Q: What does PBE give for the (110) surface of zinc-blende FeN (F-43m) (10.5 Å film) (remark: doubtful)?
A: The E_vac − EF is 5.08 eV.

Measurements on Lu (P63/mmc) find a work function of 3.15 eV.
Q: What does r2SCAN give for hcp Lu(0001) surface (21.9 Å slab)?
A: The E_vac − EF is 3.47 eV.

Task: estimate the PBEsol result for YScN2 (Cm).
Answer: lattice parameter along the a axis 10.95 Å, cell length b 3.298 Å and lattice constant c 9.364 Å

Q: What does PBEsol+D3(BJ) give for LuOF(0001) surface (R-3m, no. 166) (18.6 Å slab)?
A: The electron affinity is 1.82 eV.

Experiment gives TiPbO3 (P4mm) a = 3.9, c = 4.142 Å (tetragonal perovskite, 298 K, X-ray powder diffraction).
Task: estimate the PBEsol result for tetragonal TiPbO3 (P4mm, no. 99) (remark: doubtful).
Answer: lattice constant c 4.187 Å

Task: estimate the PW91 result for Al2CoRu(110) surface (P4/mmm, no. 123) (8.2 Å slab).
Answer: near-Fermi-level density of states (DOS, window half-width ≈ 0.2 eV) 0.906 states/eV per atom

Task: estimate the PBEsol+D3 result for Zn3SeTe2(11-20) surface (P3m1, no. 156) (8.5 Å slab).
Answer: ionization energy 5.43 eV

Q: What does PBEsol give for NbVN2 (P-6m2, no. 187)?
A: The near-Fermi-level density of states (DOS, window half-width ≈ 0.2 eV) is 0.170 states/eV per atom and the ⟨vF⟩ is 2.464 10⁵ m/s.

Task: estimate the LDA result for the neutral H interstitial in Al4CuRu (R-3m, no. 166) (supercell of 24 atoms).
Answer: near-Fermi-level density of states (DOS, window half-width ≈ 0.4 eV) 0.375 states/eV per atom

Q: What does WC give for HfZr3N4 (Cmmm)?
A: The near-Fermi-level density of states (DOS, window half-width ≈ 0.4 eV) is 0.329 states/eV per atom.

Q: What does PBEsol give for ZnAgScPr(110) surface (P4mm, no. 99) (4.7 Å slab)?
A: The magnetic moment per atom is 0.60 Bohr magnetons per atom.

Task: estimate the PET-MAD-S 1.6 (machine-learned potential) result for Cd4Se3S (P-43m, no. 215).
Answer: bulk modulus B0 51 GPa

Task: estimate the PBEsol result for CsCl-type HgLa (Pm-3m, no. 221).
Answer: calculated VBM–CBM gap 0.00 eV

Q: What does r2SCAN give for a (0001) film of In (about 8 Å thick, with Ag for the outermost In)?
A: The calculated VBM–CBM gap is 0.00 eV.

Task: estimate the PET-OMAD-S (machine-learned potential) result for MoW2GeSi5 (Cm, no. 8).
Answer: bulk modulus B0 206 GPa

Q: What does PBEsol give for substitutional Si on the Ge site (site 3 of 3) in a sheet of GeP (1/18 substitution)?
A: The electron affinity is 4.05 eV.

Q: What does PBEsol give for CuPt-ordered Ga2PAs(11-20) surface (5.9 Å slab)?
A: The electron affinity is 4.98 eV.

Q: What does HSEsol give for HfIn4GeSi2O14 (Cm, no. 8) (remark: doubtful: it includes the strain energy of another functional's geometry)?
A: The energy of mixing ΔE_mix (reference states: In2GeSiO7 and In2HfSiO7, both in space group Cm) is 10.89 meV per atom.

Task: estimate the MACE-MPA-0 (machine-learned potential) result for Cd substituting for Ca in CaGe2 (P-3m1) (1 in 9).
Answer: substitution energy 1.89 eV

Q: What does SevenNet-l3i5 (machine-learned potential) give for Al2PAs(11-20) surface (R3m, no. 160) (13.8 Å slab)?
A: The surface energy per unit area is 0.75 J/m2.

Task: estimate the r2SCAN result for substitutional Zr on the Hf site in AlTi2Hf2N3 (P63/mmc, no. 194) (25% Zr substitution) (remark: doubtful).
Answer: lattice constant c 24.05 Å and average distance from the dopant site to its 6 nearest neighbors 2.282 Å

Q: What does PBEsol give for Ni2PtCo3Fe2 (Pmmm, no. 47)?
A: The near-Fermi-level density of states (DOS, window half-width ≈ 0.4 eV) is 0.920 states/eV per atom, the spin polarization near EF is -39.77 % and the largest atomic spin magnetic moment is 2.809 μB.

Q: What does PBEsol give for a neutral Zr-on-Hf antisite in HfZr3C4 (Pm-3m) (32-atom cell, from the pure elements)?
A: The formation enthalpy is 0.12 eV.

Task: estimate the PBEsol result for neutral antisite Si on the Mg sublattice in MgB2Si2 (P21/c, no. 14) (supercell of 30 atoms).
Answer: near-Fermi-level density of states (DOS, window half-width ≈ 0.4 eV) 0.297 states/eV per atom

Task: estimate the r2SCAN result for tetragonal GeS2(110) surface (I-42d, no. 122) (13.8 Å slab).
Answer: electron affinity 4.60 eV

Task: estimate the PBEsol result for a neutral Al vacancy (site 2 of 3) in GaAl3N4 (Pmn21) (32-atom cell).
Answer: average displacement of first-nearest-neighbor atoms away from the defect site 0.408 Å and max. displacement of host atoms 0.807 Å

Q: What does PBE give for ZrGeSi4N8 (Pm)?
A: The E_f is -0.80 eV atom⁻¹.

Q: What does PBEsol give for the (101) surface of Zr2Au (I4/mmm) (15.7 Å film)?
A: The E_vac − EF is 3.38 eV.

Q: What does B3LYP give for neutral antisite Ge on the Sn sublattice (site 1 of 2) in SnSi2Ge3 (P3m1, no. 156) (supercell of 48 atoms) (remark: doubtful)?
A: The calculated width of the largest electronic gap close to EF is 0.219 eV and the calculated E_LUMO − E_HOMO is 0.219 eV.

Task: estimate the r2SCAN result for TiCs2BrICl4(100) surface (I4mm, no. 107) (3.7 Å slab).
Answer: ionization energy 6.43 eV

Q: What does r2SCAN give for CaF2-type CoSi2?
A: The near-Fermi-level density of states (DOS, window half-width ≈ 0.4 eV) is 0.340 states/eV per atom.

Q: What does HSE06@PBE give for the (11-20) surface of Ga2AlP3 (P3m1) (5.8 Å film)?
A: The calculated VBM–CBM gap is 1.21 eV.